{"compound": "tetragonal ordered Ge0.1Si0.9", "space_group": "No. 119", "system": "under uniaxial strain of -0.8% in the [100] direction", "method": "DFT (r2SCAN)", "computed smallest valence-to-conduction band gap at the same k-point [eV]": 0.670}
{"compound": "orthorhombic O6 Pb2 Sc1 Ta1", "space_group": "No. 25", "system": "+1% biaxial strain parallel to (001), zero out-of-plane strain", "method": "hybrid DFT (HSE06)", "computed smallest valence-to-conduction band gap at the same k-point [eV]": 3.866}
{"compound": "orthorhombic ordered Mg0.5Cd0.5S0.25Se0.25Te0.5", "space_group": "No. 25", "method": "HSE06@PBE", "computed smallest valence-to-conduction band gap at the same k-point [eV]": 1.839}
{"compound": "tetragonal ordered RbMg0.5Zn0.5F3", "space_group": "No. 123", "system": "(001) plane strained biaxially by +0.75%", "method": "PBE+D4", "computed smallest valence-to-conduction band gap at the same k-point [eV]": 6.009}
{"compound": "monoclinic ordered ZnGa0.5In1.5O4", "space_group": "No. 8", "method": "mBJ", "computed smallest valence-to-conduction band gap at the same k-point [eV]": 2.386}
{"compound": "cubic perovskite KNbO3", "system": "+2.25% shear, axes [001] and [110]", "method": "HSE03", "computed smallest valence-to-conduction band gap at the same k-point [eV]": 3.017}
{"compound": "trigonal O2 Ti1", "space_group": "No. 154", "system": "+1.6% strain along [1-100], no Poisson relaxation", "method": "DFT (r2SCAN)", "computed smallest valence-to-conduction band gap at the same k-point [eV]": 3.867, "experiment": "unstrained O2 Ti1 (anatase, I41/amd): smallest direct gap 3.5 eV"}
{"compound": "cubic Ag2 S1", "space_group": "No. 224", "method": "GW (G0W0 from PBE)", "computed smallest valence-to-conduction band gap at the same k-point [eV]": 2.692, "experiment": "Ag2 S1 (α, acanthite, P21/c): band gap 0.9 eV (300 K, direct)"}
{"compound": "tetragonal Na1 Nb1 O6 Sb2", "space_group": "No. 99", "method": "GW (G0W0 from PBE)", "computed smallest valence-to-conduction band gap at the same k-point [eV]": 1.922}
{"compound": "YAlN2", "space_group": "P3m1", "method": "DFT (PBEsol)", "computed smallest valence-to-conduction band gap at the same k-point [eV]": 2.426}
{"compound": "trigonal Al1 As2 B1", "space_group": "No. 156", "method": "GW (G0W0 from PBE)", "remark": "doubtful: the step to a band edge, which was taken from another method's bands, may not hold here", "computed smallest valence-to-conduction band gap at the same k-point [eV]": 0.949}
{"compound": "rhombohedral Ga1 Lu3 O6", "space_group": "No. 146", "method": "PBE0", "computed smallest valence-to-conduction band gap at the same k-point [eV]": 6.383}
{"compound": "rhombohedral ordered Sn0.125Si0.875C", "space_group": "No. 160", "system": "(0001) plane strained biaxially by +1%", "method": "GFN1-xTB (tight binding)", "computed smallest valence-to-conduction band gap at the same k-point [eV]": 2.505}
{"compound": "marshite (CuI)", "method": "GFN1-xTB (tight binding)", "computed smallest valence-to-conduction band gap at the same k-point [eV]": 2.678, "experiment": "band gap 3.1 eV (zincblende)"}
{"compound": "orthorhombic Al3 As2 P1", "space_group": "No. 44", "system": "at 1.5 gigapascals", "method": "DFT (PBE)", "computed smallest valence-to-conduction band gap at the same k-point [eV]": 1.582}
{"compound": "Li2PdO2", "space_group": "Immm", "system": "+2% biaxial strain in the (100) plane", "method": "B3LYP+D3(BJ)", "computed smallest valence-to-conduction band gap at the same k-point [eV]": 3.929}
{"compound": "hexagonal Ag1 O2 Y1", "space_group": "No. 194", "system": "(11-20) plane strained biaxially by -1.5%", "method": "HSE06@PBE", "computed smallest valence-to-conduction band gap at the same k-point [eV]": 4.313}
{"compound": "Te-I", "method": "PBE+rVV10L", "remark": "doubtful: the gap is so narrow that the bands may be crossed or inverted", "computed smallest valence-to-conduction band gap at the same k-point [eV]": 0.048, "experiment": "band gap 0.33 eV (298 K)"}
{"compound": "monoclinic ordered MoSe0.25S1.75", "space_group": "No. 8", "method": "HSE06@PBE", "computed smallest valence-to-conduction band gap at the same k-point [eV]": 1.858}
{"compound": "wurtzite GaN", "space_group": "P63mc", "system": "+2% biaxial strain in the (0001) plane, other dimensions held", "method": "HSE06+D3(BJ)", "computed smallest valence-to-conduction band gap at the same k-point [eV]": 2.659, "experiment": "unstrained GaN (P63mc): band gap 3.3 eV (298 K)"}
{"compound": "orthorhombic Ge2 Nb1 O6 Sc1", "space_group": "No. 38", "system": "(001) plane strained biaxially by -3%", "method": "GW (G0W0 from PBE)", "computed smallest valence-to-conduction band gap at the same k-point [eV]": 4.687}
{"compound": "tetragonal ordered CuCl0.5I0.5", "space_group": "No. 99", "method": "LDA+U", "computed smallest valence-to-conduction band gap at the same k-point [eV]": 1.419}
{"compound": "tetragonal ordered MgHf0.5Zr0.5O3", "space_group": "No. 123", "method": "HSE06@PBE", "computed smallest valence-to-conduction band gap at the same k-point [eV]": 2.631}
{"compound": "SiGe", "space_group": "P3m1", "method": "GW (G0W0 from LDA)", "computed smallest valence-to-conduction band gap at the same k-point [eV]": 1.258}